Calculated properties

Formula	System	Theory	Remark	Principal component of A(¹⁹⁵Pt) with the smallest absolute value [MHz]	¹⁹⁵Pt principal hyperfine coupling constant (second largest in magnitude) [MHz]	Largest-magnitude principal ¹⁹⁵Pt HFCC [MHz]	¹⁹⁵Pt isotropic hyperfine constant from core spin polarization [MHz]
rutile titanium dioxide	Pt_{Ti} center, charge -1, spin 1/2, about D2h symmetry, nucleus: Pt with 6 O at 2.02 to 2.08 Å, part of the defect and with the most spin	hybrid DFT (HSE06)	transition-metal guests' couplings missed their lab check; much of the isotropic part may be the PAW potential's error; the orbital term is left out, and may be large	-15.1	-515	-679	-982